Task: estimate the rVV10 result for Na substituting for Ta in TaS2 (R-3m) (1 in 8).
Answer: substitutional energy 1.9 eV